First-principles data

Within HSE06-D3(BJ)//r2SCAN+rVV10, the etch step (*CH2)2(*O)SiF + H(g) → (*CH2)2SiF• + *OH (H• breaking the Si-O back bond, from the O side; CH2 in place of two of the site's O neighbours) on α-cristobalite SiO2(101) at a single-silanol coverage of 4.9 groups/nm² (periodic slab with a lateral area of 1.63 nm²) is found to have a calculated gap between the highest occupied and lowest unoccupied levels of the thin slab before reaction, including surface states of 7.11 eV, a highest occupied level of the slab relative to the vacuum level before reaction of -8.38 eV, a pre-reaction lowest unoccupied energy level of the slab with respect to vacuum of -1.28 eV, a calculated electronic band gap of the thin slab in the transition structure, with surface states included of 1.73 eV and a calculated Eg of the thin slab with adsorbed products, surface states included of 2.90 eV.
The etch step (*Ge)2(*GeH)Ge• + NF3(g) → (*Ge)2(*GeH)GeF + NF2(g) (the dangling bond taking F from NF3) on Ge(100)(2×1) with two H atoms per dimer (one on each Ge) (periodic slab with a lateral area of 1.28 nm²) was studied in r2SCAN+rVV10 (remark: its k-points omit Γ, so the gap may be too wide), where its calculated gap between the highest occupied and lowest unoccupied levels of the thin slab before reaction, including surface states equals 0.75 eV, its calculated electronic band gap of the thin slab in the transition structure, with surface states included equals 0.73 eV and its calculated electronic band gap of the thin slab model at the end of the step, including surface states, with any evolved gas removed equals 1.39 eV.
Within HSE06-D3(BJ)//r2SCAN+rVV10, the etch step (*N)(*O)2Si(NH2) + HF(g) → (*N)(*O)2SiF + NH3(g) (HF replacing NH2, with a neighbouring group of the surface as the proton's relay) on amorphous Si2N2O with surface concentrations [NH2] = 1.7 nm⁻², [OH] = 3.4 nm⁻² and [NH] = 3.4 nm⁻² (Si center, neighbors before reaction O (1.63 Å), O (1.64 Å), N (1.71 Å) and N (1.72 Å), scission of the 1.71 Å bond, 1.18 nm² cell) (remark: its edge-sharing tetrahedra may be unusually reactive; one patch of a glass that a learned potential made; one site of one small amorphous model; the surface is metastable, as it has a lower form) is found to have a calculated electronic band gap of the thin slab model at the end of the step, including surface states, with any evolved gas removed of 5.27 eV, a slab HOMO energy vs. vacuum after reaction, with any gas-phase product removed of -6.38 eV and a vacuum-aligned lowest unoccupied level of the product slab, free of gaseous products of -1.11 eV.
Within HSE06-D3(BJ)//r2SCAN+rVV10, the etch step (*N)2(*NH)SiCl + HF(g) + HF(g) → (*N)2SiClF + *NH2 + HF(g) (HF breaking the Si-N back bond (to *NH), with a second HF as the proton's relay) on β-Si3N4(0001) surface with 6.0 Cl atoms and 6.0 NH groups per nm² (periodic slab with a lateral area of 1.50 nm²) (remark: one edge is a state of the slab's back; the path runs on past a lower adduct) is found to have a calculated electronic band gap of the thin slab model at the end of the step, including surface states, with any evolved gas removed of 4.97 eV, a slab HOMO energy vs. vacuum after reaction, with any gas-phase product removed of -7.20 eV and a vacuum-aligned lowest unoccupied level of the product slab, free of gaseous products of -2.23 eV.
Within HSE06-D3(BJ)//r2SCAN+rVV10, the reaction Cl(g) + H* → HCl(g) (abstraction by a radical) at a surface C atom on 4H-SiC(000-1) with an adlayer of H (periodic cell with a 0.98 nm² cross section) (remark: its k-points omit Γ, so the gap may be too wide) is found to have a calculated gap between the highest occupied and lowest unoccupied levels of the unreacted thin slab (surface states included) of 3.82 eV, a highest occupied level of the slab relative to the vacuum level before the reaction of -4.52 eV, a lowest unoccupied energy level of the starting slab with respect to vacuum of -0.71 eV, a calculated gap between the highest occupied and lowest unoccupied levels of the reacted thin slab (surface states included, any gaseous product removed) of 1.93 eV, a slab HOMO energy vs. vacuum after reaction (any gas-phase product removed) of -4.64 eV and a vacuum-aligned lowest empty level of the slab after reaction and purge of any gaseous product of -2.71 eV.
Within HSE06-D3(BJ)//r2SCAN+rVV10, the reaction SnCl4(g) → SnCl3* + Cl* (dissociative adsorption; SnCl3 goes to the Si rest atom and Cl to the Si adatom) at an adatom and the nearest rest atom (bare Si and bare Si) on Si(111)-(2×2) with adatoms, clean (periodic cell with a 1.54 nm² cross section) (remark: its k-points omit Γ, so the gap may be too wide) is found to have a calculated gap between the highest occupied and lowest unoccupied levels of the unreacted thin slab (surface states included) of 1.11 eV, a highest occupied level of the slab relative to the vacuum level before the reaction of -5.26 eV, a lowest unoccupied energy level of the starting slab with respect to vacuum of -4.15 eV and a calculated thin-slab Eg including surface states in the adsorbed-product state of 1.01 eV.
Within HSE06-D3(BJ)//r2SCAN+rVV10, a neutral S atom on Si's site in (001)-oriented silicon strained −3.0% in plane, with its 2×1 surface capped by hydrogen (periodic cell with a 2.22 nm² cross section) (remark: a carrier lies partly on the slab's underside; its electronic state is in doubt; its k-points omit Γ, so the gap may be too wide) is found to have a calculated gap of the thin slab with its surface states (with S in the fourth atomic layer (under a dimer row)) of 0.31 eV, a highest occupied level of the slab (with S in the fourth atomic layer (under a dimer row), relative to vacuum) of -3.74 eV and a lowest unoccupied level of the slab (with S in the fourth atomic layer (under a dimer row), relative to vacuum) of -3.43 eV.
The etch step SF4(g) → F (on 1 Sn) + SF3 (on 1 O) (SF4 breaking its S-F bond) on bare rutile SnO2(110) (1.29 nm² cell) was studied in HSE06-D3(BJ)//r2SCAN+rVV10 (remark: sensitive to the slab's thickness), where its calculated gap between the highest occupied and lowest unoccupied levels of the thin slab before reaction, including surface states equals 2.37 eV, its highest occupied level of the slab relative to the vacuum level before reaction equals -8.66 eV, its pre-reaction lowest unoccupied energy level of the slab with respect to vacuum equals -6.29 eV and its calculated Eg of the thin slab with adsorbed products, surface states included equals 2.41 eV.